With LAK on r2SCAN geometries, we obtain for an O atom (bonded to 2 In and 1 Ga; 2.49 Å from the defect) at interstitial H (charge -1; as H on metal; nearest metals Zn at 1.6 Å, Ga at 1.8 Å, In at 3.1 Å, In at 3.3 Å and In at 3.3 Å) in In-Ga-Zn oxide (amorphous, 3:1:1 metal atomic ratio) (remark: such values missed their lab check; a learned potential made the glass; usually not the lowest form at this charge) a quadrupole coupling C_Q of ¹⁷O of 5.79 MHz.

With HSE06, we obtain for an O vacancy paired with a F substitutional on O in HfSiO4 (space group I41/amd) (charge 0, spin 1/2, about Cs symmetry, nucleus: O with 1 Si at 1.69 Å and 2 Hf at 2.11 to 2.25 Å, 1.69 Å from the atom with the most spin, mean of 2 alike) (remark: this charge is never the stable one) an isotropic ¹⁷O hyperfine coupling a of -3.02 MHz, an axial ¹⁷O hyperfine coupling b (A∥ = a + 2b) of -3.50 MHz, a quadrupole coupling eQVzz/h of ¹⁷O of -3.32 MHz, a field-gradient asymmetry η of 0.77, a net spin on the atom (in its Voronoi cell) of 0.024 electrons and a net p spin on the atom (in its PAW sphere) of 0.012 electrons.

With HSE06 on r2SCAN geometries, we obtain for the 4H polytype of SiC (P6₃mc) in which magnesium occupies 1.56% of the carbon sites (7.6×10²⁰ dopants per cm³) (neutral charge state, periodic dopant images, hexagonal site coordinated by 4 Si, cell held at the pristine r2SCAN lattice, point symmetry m (Cs), SOC neglected) (remark: not checked against measurements; another form is close in energy, and other methods may prefer it) a shift of the valence band edge on doping (aligned at the host's cores) of -0.090 eV, a spectral weight kept by the valence band edge of 89 %, a share of the valence band edge on Mg of 0.3 %, a spin splitting of the valence band edge (minority minus majority) of 0.019 eV, a shift of the conduction band edge on doping (aligned at the host's cores) of 0.096 eV and a spectral weight kept by the conduction band edge of 84 %.

Calculations on a Co substitutional on Ti in rutile (TiO2) with r2SCAN with HSE06 band edges (remark: less sure for a partly filled d or f shell; the host's gap is unsure; this method missed its lab check) yield a transition level above valence band (+1/0) of 0.56 eV and a transition level below conduction band (+1/0) of 2.81 eV.

With ωB97M-V/C-PCM//B3LYP-D4, we obtain for the aqueous cleavage of the Si-Si bond of Si(OH)2-Si on an edge of a ten-atom cage cut from silicon and capped with H, as on a (100) face (a cluster model of silicon) by NH2O⁻ (3 further explicit waters, etchant at 1 mol/L, associative path) (remark: this method missed its lab check) a Gibbs energy barrier at 25 °C (largest rise from the reactants or any minimum reached first) of 42.8 kJ/mol and a log10 of the Eyring rate per bond in s⁻¹ (25 °C, 1 mol/L of etchant) of 5.3.

Calculations on the band of the O-H stretch of hydrogen-bonded OH bonded to two Zn (one mode per cell) at the reacting site after the step O-H* + O-WF5* → (O)2WF4* + HF (earlier: WF6 binds at O-H and loses F as HF) on amorphous InGaZnO4 with 6.9 OH per nm² (1.2 nm² cell) with rev-vdW-DF2 (remark: one small patch, and a learned potential made the glass; the product may have lower forms) yield a mean length of the stretching bonds of 0.983 Å.

Calculations on the reaction W(cyclo[CCHCHCHCHCH])* → W* + cyclo[CCHCHCHCHCH]* on Si-terminated tetragonal WSi2(112) precovered with 14.5 Si per nm² (surface cell area 1.24 nm²) with optB88-vdW//rev-vdW-DF2 (remark: this method puts whole depositions too far uphill; the surface itself rearranges; the layer rearranges into a higher form than its reference, and a lower one may exist; an adsorbed state may be short-lived; the layer rearranges into a lower form than its reference; the search may have missed a lower arrangement of the layer) yield a reaction energy (each species adsorbed separately) of -0.11 eV.

Calculations on a near-interfacial O vacancy in the Al2O3/InP(001) heterostructure (In-terminated substrate) (0.1 Å into the amorphous Al2O3 from interface 1, the upper cation-terminated (001) face of InP against Al2O3, total charge 0, reaction: the O vacancy + H2 → 2 H on its cations) with HSE06 + transition-state theory with a kT/h prefactor (remark: one path at one site in one model; not checked against measurements) yield a log10 of the zero-point-corrected forward rate per second (at 125 °C) of 1.7 and a log10 of the zero-point-corrected forward rate per second (at 400 °C) of 6.5.